According to r²SCAN+rVV10, the (001) surface of Pb3Sn2SeTe4 (space group I4/mmm) (15.8 Å film) has an ionization energy of 4.06 eV.

At the HSE06 level, BaPdAg2Ga4(10-10) surface (space group R-3m, rhombohedral) (3.8 Å thick layer) (remark: doubtful) shows a density of states within about 0.2 eV of the Fermi level of 0.337 states/eV per atom.

According to EAM (force field), W4Mo5(110) surface (space group I4/mmm, tetragonal) (13.3 Å thick layer) has a surface energy of 2.29 J/m2.

At the optB88-vdW level, the (100) surface plane of calcium orthostannate (Ca2SnO4) (space group Pbam, orthorhombic) (14.3 Å thick layer) (remark: doubtful: it includes the strain energy of another functional's geometry) shows a surface energy of 1.91 J/m2.

At the r2SCAN level, Ti3Ni2Pt2Bi4 (space group C2, monoclinic) shows a mean electron mass of 0.65 m_e.

According to BEEF-vdW, the neutral Pt vacancy (V_{Pt}) (site 1 of 2) in NbPt3 (space group I4/mmm, tetragonal) (Pt-rich case, periodic cell with 36 atoms) (remark: doubtful: it includes the strain energy of another functional's geometry) has a defect formation energy of 1.28 eV.

According to r2SCAN, SrRhSn(100) surface (space group P4/nmm, tetragonal) (11.2 Å thick layer) has a density of states within about 0.2 eV of the Fermi level of 0.553 states/eV per atom.

At the PBEsol level, Cu2ZrTe3(001) surface (space group C2/m, monoclinic) (21.4 Å thick layer) shows a work function of 4.21 eV.

According to r²SCAN+SOC, tin(II) bromide (SnBr2) (space group P6_3/m, hexagonal) (remark: doubtful: it includes the strain energy of another functional's geometry) has an energy of formation of -0.94 eV/atom. When SnBr2 (Pnma) is measured, the formation enthalpy is -266.3 kJ/mol (298 K).

At the r2SCAN level, Au3Al3SeS5 (space group Cm, monoclinic) shows a shear modulus (Hill average) of 30.86 GPa, a Young's modulus (Hill average) of 82.51 GPa, an energy of mixing from AuAlS2 and AuAlSe2 in the R-3m structure of 7.924 meV/atom, a Poisson's ratio (Hill average) of 0.337, a longitudinal speed of sound in a polycrystal of 4.453 km/s and a transverse speed of sound in a polycrystal of 2.210 km/s.

At the r²SCAN+D3(BJ)-ATM level, Ag2InSe2S(010) surface (space group Cc, monoclinic) (6.2 Å thick layer) (remark: doubtful: it includes the strain energy of another functional's geometry) shows a surface energy of 0.54 J/m2.

At the PBEsol level, BeCu(110) surface (space group Pm-3m, cubic) (3.8 Å thick layer) shows a surface energy of 2.00 J/m2.